Calculations on a-Al0.34Ca0.34Si0.32O0.89N0.4 with r2SCAN+rVV10 (remark: a learned potential made the glass) yield a density of 2.895 g/cm³, a Young's modulus of 112 GPa, a mean coordination of the cations of 4.64, a mean bond length of 2.031 Å and a formation energy of -2.59 eV/atom.
With r2SCAN+rVV10, we obtain for a-HfO2–ZrO2–Y2O3–Sc2O3 (43.9 mol% HfO2, 34.1 mol% ZrO2, 12.2 mol% Y2O3, 9.8 mol% Sc2O3) (remark: a learned potential made the glass) a density of 6.656 g/cm³, a Young's modulus of 132 GPa, a mean coordination of the cations of 6.35, a mean bond length of 2.154 Å and a formation energy of -3.75 eV/atom.
Calculations on a-Al2O3–TiO2 (55 mol% Al2O3, 45 mol% TiO2) with r2SCAN (remark: a learned potential made the glass) yield a static dielectric constant of 13.7.
With r2SCAN+rVV10, we obtain for a-SiO2–B2O3 (82.4 mol% SiO2, 17.6 mol% B2O3) (remark: a learned potential made the glass) a density of 2.128 g/cm³, a Young's modulus of 52.8 GPa, a mean coordination of the cations of 3.69, a mean bond length of 1.558 Å and a formation energy of -2.85 eV/atom.
With r2SCAN with HSE06's shift, we obtain for a-HfO2–SrO–La2O3 (55.1 mol% HfO2, 36.8 mol% SrO, 8.1 mol% La2O3) (remark: a learned potential made the glass) a calculated Tauc gap of 5.48 eV and a refractive index at 633 nm of 1.947.
With r2SCAN+rVV10, we obtain for a-Nb2O5–SiO2 (33.3 mol% Nb2O5, 66.7 mol% SiO2) (remark: a learned potential made the glass) a density of 3.150 g/cm³, a Young's modulus of 59.8 GPa, a mean coordination of the cations of 4.62, a mean bond length of 1.800 Å and a formation energy of -2.88 eV/atom.
With r2SCAN, we obtain for a-Si0.54Al0.26Y0.14B0.06O0.79N0.65 (remark: a learned potential made the glass) a static dielectric constant of 9.56.
Calculations on a-Ga28Ge14Te58 (at.%) with r2SCAN with HSE06's shift (remark: a learned potential made the glass; this method failed a lab check: Tauc gap, between like materials) yield a calculated Tauc gap of 0.892 eV.
With r2SCAN, we obtain for a-HfO2–Nb2O5–TiO2–Al2O3 (69.4 mol% HfO2, 11.8 mol% Nb2O5, 12.9 mol% TiO2, 5.9 mol% Al2O3) (remark: a learned potential made the glass) a static dielectric constant of 18.2.
Calculations on a-Ge36S64 (at.%) with r2SCAN with HSE06's shift (remark: a learned potential made the glass; this method failed a lab check: Tauc gap, between like materials) yield a calculated Tauc gap of 2.37 eV.
With r2SCAN with HSE06's shift, we obtain for a-ZrO2–BaO–TiO2 (76 mol% ZrO2, 17 mol% BaO, 7 mol% TiO2) (remark: a learned potential made the glass) a calculated Tauc gap of 4.84 eV and a refractive index at 633 nm of 2.111.
With r2SCAN+rVV10, we obtain for a-ZrO2–Y2O3 (84.4 mol% ZrO2, 15.6 mol% Y2O3) (remark: a learned potential made the glass) a density of 5.363 g/cm³, a Young's modulus of 131 GPa, a mean coordination of the cations of 6.55, a mean bond length of 2.181 Å and a formation energy of -3.72 eV/atom.
Calculations on a-HfO2–La2O3 (92.5 mol% HfO2, 7.5 mol% La2O3) with r2SCAN with HSE06's shift (remark: a learned potential made the glass) yield a calculated Tauc gap of 5.58 eV and a refractive index at 633 nm of 2.074.
With r2SCAN+rVV10, we obtain for amorphous Ta63Ti29Sc8 oxide (remark: a learned potential made the glass) a density of 6.532 g/cm³, a Young's modulus of 106 GPa, a mean coordination of the cations of 5.70, a mean bond length of 1.966 Å and a formation energy of -3.14 eV/atom.
Calculations on a-Si0.9Mg0.1O1.73N0.11 with HSE06 (remark: a learned potential made the glass) yield a calculated gap with tail states of 5.25 eV.
With r2SCAN+rVV10, we obtain for a-In2O3–ZnO–GeO2 (62.6 mol% In2O3, 21.1 mol% ZnO, 16.3 mol% GeO2) (remark: a learned potential made the glass) a density of 6.485 g/cm³, a Young's modulus of 101 GPa, a mean coordination of the cations of 5.34, a mean bond length of 2.109 Å and a formation energy of -1.75 eV/atom.
With r2SCAN with HSE06's shift, we obtain for a-HfO2–TiO2–Al2O3 (80 mol% HfO2, 17.4 mol% TiO2, 2.6 mol% Al2O3) (remark: a learned potential made the glass) a calculated Tauc gap of 4.37 eV and a refractive index at 633 nm of 2.153.
With r2SCAN+rVV10, we obtain for a-SnO2–HfO2 (77 mol% SnO2, 23 mol% HfO2) (remark: a learned potential made the glass) a density of 7.275 g/cm³, a Young's modulus of 132 GPa, a mean coordination of the cations of 6.03, a mean bond length of 2.080 Å and a formation energy of -2.19 eV/atom.
Calculations on a-Ga2O3-In2O3 (molar ratio 50:50) with r2SCAN (remark: a learned potential made the glass) yield a static dielectric constant of 14.0.
With r2SCAN+rVV10, we obtain for a-Ta2O5–TiO2–SiO2 (34.2 mol% Ta2O5, 53.7 mol% TiO2, 12.1 mol% SiO2) (remark: a learned potential made the glass) a density of 5.683 g/cm³, a Young's modulus of 80.3 GPa, a mean coordination of the cations of 5.28, a mean bond length of 1.910 Å and a formation energy of -3.10 eV/atom.
Calculations on amorphous Zr63Ti37 oxide with r2SCAN with HSE06's shift (remark: a learned potential made the glass) yield a calculated Tauc gap of 4.34 eV and a refractive index at 633 nm of 2.267.
With r2SCAN, we obtain for amorphous Sn35Si30In20Mg15 oxide (remark: a learned potential made the glass) a static dielectric constant of 10.8.
Calculations on a-ZnO-SnO2-In2O3 (molar ratio 44.4:38.6:17) with r2SCAN with HSE06's shift (remark: a learned potential made the glass) yield a refractive index at 633 nm of 2.108.
Calculations on amorphous Al76Lu16Zr8 oxynitride with 50% N with r2SCAN with HSE06's shift (remark: a learned potential made the glass) yield a calculated Tauc gap of 3.93 eV and a refractive index at 633 nm of 2.029.
With r2SCAN, we obtain for amorphous Al83Sc17 oxide (remark: a learned potential made the glass) a static dielectric constant of 9.74.
Calculations on a-Al0.37Si0.33B0.3O1.13N0.36 with r2SCAN+rVV10 (remark: a learned potential made the glass) yield a density of 2.604 g/cm³, a Young's modulus of 114 GPa, a mean coordination of the cations of 3.83, a mean bond length of 1.665 Å and a formation energy of -2.42 eV/atom.
With r2SCAN, we obtain for amorphous Ti69Hf13Si13Sr5 oxide (remark: a learned potential made the glass) a static dielectric constant of 22.0.
With r2SCAN with HSE06's shift, we obtain for a-In2O3–MgO–SnO2–HfO2 (21.2 mol% In2O3, 35.2 mol% MgO, 27.9 mol% SnO2, 15.8 mol% HfO2) (remark: a learned potential made the glass) a refractive index at 633 nm of 1.994.
Calculations on a-In2O3–SiO2–WO3 (39.9 mol% In2O3, 42 mol% SiO2, 18.2 mol% WO3) with r2SCAN with HSE06's shift (remark: a learned potential made the glass) yield a calculated Tauc gap of 3.96 eV and a refractive index at 633 nm of 1.878.
Calculations on amorphous Si75Ba10Ti9B6 oxide with r2SCAN (remark: a learned potential made the glass) yield a static dielectric constant of 5.60.
With HSE06, we obtain for amorphous Al54Si34Y12 oxide (remark: a learned potential made the glass) a calculated gap with tail states of 5.51 eV.
With r2SCAN, we obtain for a-SnO2-Ga2O3-In2O3 (molar ratio 64.9:21.6:13.5) (remark: a learned potential made the glass) a static dielectric constant of 13.6.